Computed values

| formula | symmetry | system | theory | remark | result | measured |
|---|---|---|---|---|---|---|
| trigonal Al3AsSb2 | P3m1 | at 0.5 GPa | PET-OMAD-S (machine-learned potential) | - | mean atomic volume 26.7 Å3/atom | - |
| monoclinic HfIn2Cl2Br4 | C2/m | - | DD-r²SCANH | - | calculated min. direct gap 4.416 eV | - |
| cubic V4TaZr | F-43m | - | GGA-PBEsol | without LO-TO splitting | highest Γ-point phonon frequency 315 cm-1 | - |
| orthorhombic AuAgPd2Sc2 | Amm2 | - | HSE | - | calculated band gap 0.00 eV | - |
| tetragonal CuFr5O2Te | P4/mmm | -3% equibiaxial strain in (110), other strain components zero | GGA-PBEsol | without LO-TO splitting | highest Γ-point phonon frequency 634 cm-1 | - |
| Cd3ZnSe4 | P-43m | - | r²SCAN | without LO-TO splitting | highest Γ-point phonon frequency 190 cm-1 | - |
| tetragonal SnSi6C | P-42m | - | MACE-MPA-0 (machine-learned potential) | - | elastic stiffness c44 32.34 GPa; Poisson's ratio (Voigt–Reuss–Hill average) 0.342; hardness (Vickers, empirical estimate) 3.942 GPa; longitudinal acoustic velocity (polycrystalline average) 5.733 km s⁻¹; speed of sound (shear waves, polycrystal) 2.809 km s⁻¹; θD from elastic constants 353.4 K | - |
| half-Heusler PdScSb | - | +1% (001) biaxial strain | LDA | - | elastic strain energy 2.144 meV/atom; average in-plane stress (tensile positive) 1.692 GPa | - |
| monoclinic SnCdAg2Se4 | Pm | - | GGA-PBEsol | - | E_form -0.25 eV atom⁻¹ | SnCdAg2Se4 (orthorhombic, Cmc21): formation enthalpy = -300.8 kJ/mol (298 K, EMF) |
| Ba3Sc2O7 | I4/mmm | - | MACE-MPA-0 (machine-learned potential) | without LO-TO splitting | highest Γ-point phonon frequency 434 cm-1 | - |
| monoclinic InTl2CsBr4 | P2/m | - | GGA-PBEsol | - | E_form -1.07 eV atom⁻¹ | - |
| trigonal VWS3Se | P3m1 | - | r²SCAN+rVV10 | - | density of states N(E) averaged over approximately EF ± 0.2 eV 0.210 states/eV per atom; spin polarization P close to the Fermi level -67.11 %; highest spin moment of any atom 0.943 μB | - |
| monoclinic AlPt | C2/m | - | r²SCAN | - | crystal density 12.62 g/cc; mean nearest-neighbor separation 2.565 Å; length of lattice vector a 8.998 Å; unit-cell edge length b 3.185 Å; cell length c 4.245 Å; interaxial angle β in the conventional cell 106.1 ° | AlPt (P213): density = 12.8 g/cm³ (X-ray) |
| cubic CuCdSi | F-43m | - | HSE | doubtful: it includes the strain energy of another functional's geometry | E_form 0.26 eV atom⁻¹ | - |
| Ba2Mg2Se3S | Pmm2 | - | GGA-PBEsol | - | hole effective mass mh* harmonically averaged over directions 0.569 m_0; Hill shear modulus 23.47 GPa; E_Hill 60.31 GPa; largest normal-mode wavenumber at the simulation cell's Brillouin-zone center 305.7 cm-1; enthalpy of mixing ΔH_mix from the Pmmn end members BaMgS2 and BaMgSe2 -8.753 meV/atom; Poisson's ratio (Voigt–Reuss–Hill average) 0.285 | - |
| body-centered cubic Nb | - | +0.75% axial strain in the [001] direction | MEAM (force field) | - | elastic strain energy 0.453 meV/atom; σ_uniaxial (tensile > 0) 1.076 GPa | - |
| orthorhombic NiIrSr | Imma | - | SevenNet-0 (machine-learned potential) | - | E_form -0.12 eV atom⁻¹ | - |
| Ba4PI4Br | C2/m | +1.6% biaxial strain in the (100) plane, other dimensions held | r²SCAN | - | calculated band gap 2.04 eV | - |
| rhombohedral Sb3Se2 | R-3m | in the Sb3Te2 lattice | HSE | doubtful: a control may not isolate what it is meant to, or may not be quite as described; without LO-TO splitting | highest Γ-point phonon frequency 184 cm-1 | - |
| rhombohedral BiMgCaCl | R-3m | - | PET-MAD-S 1.6+D3(BJ) (machine-learned potential) | - | E_form -1.47 eV atom⁻¹ | - |
| orthorhombic BiNiSc2 | Amm2 | - | r²SCAN-L | - | mean atomic volume 21.2 Å3/atom | - |
| monoclinic ordered PbTe0.6S0.2Se0.2 | Cm | - | HSE | - | crystal density 7.918 g/cc; mean nearest-neighbor separation 3.022 Å; length of lattice vector a 14.85 Å; unit-cell edge length b 4.475 Å; cell length c 11.06 Å; interaxial angle β in the conventional cell 119.1 ° | - |
| monoclinic Zn2CdSSe2 | Cm | +3% [100] uniaxial strain, lateral dimensions fixed | HSE | - | calculated band gap 1.94 eV | - |
| cubic AlW6Ge | Pm-3 | - | GGA-PBEsol | - | density of states N(E) averaged over approximately EF ± 0.2 eV 0.440 states/eV per atom; Hill shear modulus 147.3 GPa; E_Hill 375.4 GPa; elastic stiffness c11 542.2 GPa; elastic stiffness c12 145.0 GPa; elastic stiffness c44 120.4 GPa | - |